Compound, Space group, System, Functional, Remark, Result, experiment
DyIrAl2, "Cmcm, No. 63", -, HSE06, not the ground state, magnetic moment 1.35 μB per atom, -
AgCuInGaSe4, "I-4, No. 82", -, HSE06, -, calculated smallest direct gap 1.069 eV, -
PbSbSe2I, "C2/m, No. 12", pressure: 6 GPa, r²SCAN, -, volume 28.8 Å³ per atom, -
AlSH, "P-6m2, No. 187", -, WC, -, density of states within about 0.2 eV of the Fermi level 0.164 states/eV per atom; mean Fermi velocity 7.593 10⁵ m/s, -
RuCoAg2Al6, "P3m1, No. 156", "ε_biax = -3.6% in the (10-10) plane, all other strains zero", r2SCAN+rVV10+SOC, -, "density of states within about 0.2 eV of the Fermi level 0.321 states/eV per atom; energy relative to the unstrained cell 44.32 meV/atom; mean in-plane stress, positive in tension -13.62 GPa", -
Mn6Zn7, R-3m, -, LDA, not the ground state, magnetic moment 1.47 μB per atom, -
C4H6N4O3Se2, "P-1, No. 2", -2.4% isotropic strain within the (100) plane, rVV10, -, volume 11.1 Å³ per atom, -
Ta2WMoCo8, P3m1, -, SevenNet-l3i5 (machine-learned potential), -, elastic constant C44 61.29 GPa; Poisson's ratio (Hill average) 0.361; longitudinal speed of sound in a polycrystal 5.355 km/s; transverse speed of sound in a polycrystal 2.498 km/s; elastic Debye temperature 362.0 K, -
Ca3VN3, "Cmcm, No. 63", -, PBEsol, -, calculated smallest direct gap 1.013 eV, -
Sr2Pt4SnGeSi2, "P-4m2, No. 115", pressure: 4 GPa, PBEsol, -, volume 18.8 Å³ per atom, -
Au2CdGeS4, Pmn21, -, r²SCAN, -, density 6.284 g/cm³; mean distance to the nearest neighbour 2.298 Å; lattice constant a 7.870 Å; lattice constant b 7.210 Å; lattice constant c 6.587 Å; mean distance from the Cd site to its 4 nearest neighbours 2.636 Å, -
In2SeS, -, sheet, HSE06@PBE, doubtful, ionization energy 6.49 eV, -
CBr2Se4, Pna21, -1.5% uniaxial strain along [010], rVV10, doubtful: it relaxed to a cell whose proportions differ from the given one's by over 8%, electron effective mass 0.44 electron masses, -
Cr3Si, Pm-3n, -, HSE06, -, calculated band gap 0.00 eV, "band gap = 0 eV (A15, metallic, no gap)"
Fe7Ni, "Pmmm, No. 47", -, HSE06, -, bulk modulus 142 GPa, -
TaMo3Se8, "P-6m2, No. 187", -0.8% isotropic strain within the (0001) plane, r2SCAN+D3(BJ), -, "density of states within about 0.4 eV of the Fermi level 0.199 states/eV per atom; energy relative to the unstrained cell 2.016 meV/atom; mean in-plane stress, positive in tension -1.828 GPa", -